First-principles data

LiScW₂O₈ in C2/c was studied in r²SCAN, where its formation energy equals -2.71 eV per atom.

Within r²SCAN, CdZnS2 in P-4m2 is found to have an electron effective mass of 0.18 electron masses.

RbCeNiS₃ in Cmcm was studied in r²SCAN+rVV10, where its shear modulus equals 22.2 GPa, its Young's modulus equals 54.9 GPa, its Poisson ratio equals 0.24, its density equals 4.27 g/cm³, its hydrostatic bulk modulus equals 31.5 GPa and its universal anisotropy index equals 2.3.

Ac₃PtO₆ in P2/m was studied in r²SCAN, where its mean Bader charge (Pt) equals 1.04 e, its mean Bader charge (Ac) equals 2.25 e and its mean Bader charge (O) equals -1.30 e.

CaRu₂Ga₃ in Cmcm was studied in r²SCAN, where its interband ε2 (3 eV) equals 6.4 and its interband ε2 (5 eV) equals 7.5.

Within r²SCAN+rVV10, InTa₂Se₄ in Imm2 is found to have a nearest neighbours (Ta–Se) of 2.58 Å and a nearest neighbours (In–Se) of 3.09 Å.

Within r²SCAN+rVV10, BaLaTe₂ in P6₃/mmc is found to have a resistivity times mean free path along worst axis of 30.7 ×10⁻¹⁶ Ω m².

Within r²SCAN, La₅Ir₂Pt in Cmcm is found to have a states at the Fermi level of 0.64 per eV per atom.

Within r²SCAN, CaAgSn in Imm2 is found to have a states at Fermi level with spin-orbit coupling of 0.25 per eV per atom.

Within r²SCAN+rVV10, La₂AuN in Pnma is found to have an absorption of a small sphere in water (400 to 700 nm) of 23 μm²/μm³ and an absorption of a small sphere in water (700 to 1350 nm) of 11 μm²/μm³.

C36 TiCr₂ in P6₃/mmc was studied in r²SCAN, where its interband ε2 (0.5 eV) equals 53, its interband ε2 (0.75 eV) equals 53, its interband ε2 (1 eV) equals 50, its interband ε2 (1.25 eV) equals 53, its interband ε2 (1.5 eV) equals 56 and its interband ε2 (2 eV) equals 37.

La₃Co₄Si₄ in I4̄3m was studied in r²SCAN+SOC, where its orbital moments (spins along a, La) equals -0.002 μB and its orbital moments (spins along a, Co) equals 0.031 μB.

CaPbSe2 in P4/mmm was studied in r²SCAN+rVV10, where its hole mass (in the ab plane) equals 0.14 m_e and its hole mass (along c) equals 0.17 m_e.

Li₃Ce₃HfSe₈ in R3̄m was studied in r²SCAN+rVV10, where its sizes of spin moments (with spin-orbit coupling, Ce) equals 0.99 μB and its net spin moment (with spin-orbit coupling) equals 2.97 μB per formula unit.

Bi4InS7 in Cm was studied in r²SCAN+rVV10, where its mean Bader charge (Bi) equals 1.30 e, its mean Bader charge (In) equals 1.35 e and its mean Bader charge (S) equals -0.93 e.

Na₂RhCuH₆ in P3̄m1 was studied in r²SCAN, where its electron effective mass equals 0.51 electron masses.

Y2ZrRh3 in P-3m1 was studied in r²SCAN, where its width of hyperbolic range equals 0.00 eV and its mean interband ε2 from 800 to 2500 nm equals 30.

Within r²SCAN, Tm₂Mo₃Si₄ in P2₁/c is found to have an interband ε2 (3 eV) of 16 and an interband ε2 (5 eV) of 10.

Pd₃Cu₃Au₂ in Pmmm was studied in r²SCAN, where its permittivity at 633 nm (ε1) equals -8.9 and its permittivity at 633 nm (ε2) equals 16.

Within r²SCAN, Zr₃Be₂B₄ in C2/m is found to have a nearest neighbours (B–B) of 1.79 Å, a nearest neighbours (Be–B) of 1.95 Å and a nearest neighbours (Zr–B) of 2.55 Å.

Within r²SCAN, Ti₄InC₂Bi in P6̄m2 is found to have a reflectance (450 nm) of 41 %, a reflectance (550 nm) of 52 %, a reflectance (633 nm) of 55 % and a reflectance (650 nm) of 56 %.

Within r²SCAN, ScHf₅Fe₄ in P4/mmm is found to have a formation energy of -0.07 eV per atom.

ZnCm2(SO4)2(TeO3)2 in P-1 was studied in r²SCAN, where its calculated band gap with spin-orbit coupling equals 3.80 eV.

Within r²SCAN, LaNi₂GaAs in P4/nmm is found to have a colour CIELAB (L*) of 72, a colour CIELAB (a*) of 1, a colour CIELAB (b*) of 2 and a colour CIELAB (C*) of 2.

Within r²SCAN, Ni5Zn4Al in P4/mmm is found to have a mean Bader charge (Ni) of -0.58 e, a mean Bader charge (Zn) of 0.23 e and a mean Bader charge (Al) of 1.95 e.

Within r²SCAN, Cu₆Zn in R3̄ is found to have a colour CIELAB (L*) of 89, a colour CIELAB (a*) of 3, a colour CIELAB (b*) of 9 and a colour CIELAB (C*) of 10.

Sc2Nb in C2/m was studied in r²SCAN, where its volume equals 21.9 Å³ per atom.

Within r²SCAN, HfZrGe in P6̄2m is found to have a mean interband ε2 from 800 to 2500 nm of 23.

Within r²SCAN, Sr₄Pt₂Zn₃ in C2/m is found to have a resistivity times mean free path along worst axis of 37.3 ×10⁻¹⁶ Ω m².

Mg2Ag5Ga in Pbam was studied in r²SCAN, where its states at the Fermi level equals 0.27 per eV per atom.

Within r²SCAN, TiNiRuRh in Pmmm is found to have a field gradient Vzz (Rh) of -4.38 ×10²¹ V/m² and a field gradient's asymmetry (Rh) of 0.37.

Y(SH)2I in P21/m was studied in r²SCAN+rVV10, where its electron mass (along b) equals 0.45 m_e, its electron mass (at 12° from [10−1]) equals 1.0 m_e and its electron mass (at 11° from [101]) equals 1.4 m_e.